Computed values

1. monoclinic O₂Zr [P2₁/c], Ta substitutional on Zr, charge 0, spin 1/2, about C1 symmetry, nucleus: O with 1 Ta at 2.15 Å and 3 Zr at 2.18 to 2.29 Å, 2.15 Å from the atom with the most spin: r2SCAN on HSE06 geometries quadrupole coupling eQVzz/h of ¹⁷O -1.11 MHz, net spin on the atom (in its Voronoi cell) 0.039 electrons
2. baddeleyite-type HfO₂, Nb substitutional on Hf neighboring a S substitutional on O, charge -1, spin 1, on the O site with 3 Hf at a mean 2.08 Å, about C1 symmetry, nucleus: O with 2 Hf at 2.02 to 2.05 Å and 1 Nb at 2.16 Å, 2.16 Å from the atom with the most spin: r2SCAN on HSE06 geometries (remark: the sign means little, as η is near 1) quadrupole coupling eQVzz/h of ¹⁷O -1.78 MHz
3. α-Al2O3 [R-3c], Re on Al's site, charge +1, spin 3/2, about C3 symmetry, nucleus: O with 4 Al at 1.82 to 1.98 Å, 3.85 Å from the atom with the most spin, mean of 3 alike: r2SCAN on HSE06 geometries quadrupole coupling eQVzz/h of ¹⁷O 2.17 MHz, net spin on the atom (in its Voronoi cell) 0.003 electrons